First-principles data

CaRh$_2$PtB$_2$ [Cmmm, No. 65] was studied in r²SCAN, from the optical spectrum, where its plasma frequency of the conduction electrons equals 5.23 eV.

SrAuO$_2$ [P4/mmm, No. 123] was studied in r²SCAN+rVV10, from the optical spectrum, where its plasma frequency of the conduction electrons equals 5.37 eV.

Within r²SCAN+rVV10, from the optical spectrum, YCoC [P42/mmc] is found to have a plasma frequency of the conduction electrons of 2.33 eV.

ZnB2N2 [R-3m] was studied in r²SCAN+rVV10, from the optical spectrum, where its plasma frequency of the conduction electrons equals 3.98 eV.

Within r²SCAN, from the optical spectrum, ScPtAl [Pnma] is found to have a plasma frequency of the conduction electrons of 3.71 eV.

LiSrBiTe [I4/mmm] (wavelength: 633, thickness: 10) was studied in PBE, from the optical spectrum, where its plasma frequency of the conduction electrons equals 3.96 eV.

Within r²SCAN+rVV10, from the optical spectrum, BiTaSe$_2$ [P-6m2, No. 187] is found to have a plasma frequency of the conduction electrons of 5.03 eV.

Within r²SCAN+rVV10, from the optical spectrum, ThZnGa [Immm, No. 71] is found to have a plasma frequency of the conduction electrons of 3.34 eV.

Hg$_3$I [Fdd2, No. 43] was studied in r²SCAN+rVV10, from the optical spectrum, where its plasma frequency of the conduction electrons equals 3.47 eV.

Within PBEsol, from the optical spectrum, MoCrB [Fmmm, No. 69] (wavelength: 250, thickness: 10) is found to have a plasma frequency of the conduction electrons of 4.81 eV.

Within r²SCAN, from the optical spectrum, BaCuIn$_6$ [P4/mmm, No. 123] is found to have a plasma frequency of the conduction electrons of 4.56 eV.

Within PBEsol, from the optical spectrum, PtGaSi [F-43m, No. 216] (wavelength: 633, thickness: 10) is found to have a plasma frequency of the conduction electrons of 7.10 eV.

Within r²SCAN, from the optical spectrum, YGeS [P4/nmm, No. 129] (wavelength: 633, thickness: 10) is found to have a plasma frequency of the conduction electrons of 5.59 eV.

Within r²SCAN, from the optical spectrum, CaAu [Pnma, No. 62] is found to have a plasma frequency of the conduction electrons of 4.15 eV.

Within r²SCAN+rVV10, from the optical spectrum, ScTh$_2$Te$_4$ [C2/m, No. 12] is found to have a plasma frequency of the conduction electrons of 2.06 eV.

W$_4$CrSiB$_2$ [I4/mcm, No. 140] was studied in r²SCAN, from the optical spectrum, where its plasma frequency of the conduction electrons equals 4.16 eV.

Within r²SCAN+rVV10, from the optical spectrum, NaCaBe$_4$As$_4$ [Cmmm, No. 65] is found to have a plasma frequency of the conduction electrons of 4.05 eV.

Within r²SCAN, from the optical spectrum, ThAl$_2$C$_2$ [P-3m1, No. 164] (wavelength: 633, thickness: 10) is found to have a plasma frequency of the conduction electrons of 3.42 eV.

NaHg$_3$ [P6$_3$/mmc, No. 194] (wavelength: 800, thickness: 10) was studied in PBEsol, from the optical spectrum, where its plasma frequency of the conduction electrons equals 5.80 eV.

Within r²SCAN, from the optical spectrum, CaPt$_2$Si [P6$_2$22, No. 180] is found to have a plasma frequency of the conduction electrons of 2.65 eV.

TaSb$_2$ (tantalum diantimonide) [C2/m, No. 12] (wavelength: 633, thickness: 10) was studied in PBE, from the optical spectrum, where its plasma frequency of the conduction electrons equals 1.54 eV.

Li$_2$BaPt [Pmmn, No. 59] was studied in r²SCAN, from the optical spectrum, where its plasma frequency of the conduction electrons equals 2.27 eV.

LuPdGe [P-62m, No. 189] was studied in r²SCAN, from the optical spectrum, where its plasma frequency of the conduction electrons equals 3.87 eV.

CsPd4Bi5 [P-6m2] (wavelength: 633, thickness: 10) was studied in r²SCAN+rVV10, from the optical spectrum, where its plasma frequency of the conduction electrons equals 3.78 eV.

AgNb$_3$S$_6$ [P-62m, No. 189] was studied in r²SCAN, from the optical spectrum, where its plasma frequency of the conduction electrons equals 2.47 eV.

Within r²SCAN+rVV10, from the optical spectrum, Lu$_4$Ni$_2$C$_4$N [Pmm2, No. 25] is found to have a plasma frequency of the conduction electrons of 3.12 eV.

CuAs$_2$ [Pa-3, No. 205] was studied in r²SCAN, from the optical spectrum, where its plasma frequency of the conduction electrons equals 5.13 eV.

YAu$_2$Si$_2$ [I4/mmm, No. 139] (wavelength: 633, thickness: 10) was studied in PBE, from the optical spectrum, where its plasma frequency of the conduction electrons equals 4.92 eV.

Li$_5$Hg$_2$Bi$_5$ [I4mm, No. 107] was studied in r²SCAN+rVV10, from the optical spectrum, where its plasma frequency of the conduction electrons equals 7.12 eV.

LuAgPb [F-43m, No. 216] (wavelength: 633, thickness: 10) was studied in r²SCAN, from the optical spectrum, where its plasma frequency of the conduction electrons equals 1.77 eV.

Sc$_2$C (discandium carbide) [P-3m1, No. 164] was studied in r²SCAN, from the optical spectrum, where its plasma frequency of the conduction electrons equals 2.68 eV.

Li2ZnGa [F-43m] (wavelength: 555, thickness: 10) was studied in PBEsol, from the optical spectrum, where its plasma frequency of the conduction electrons equals 7.31 eV.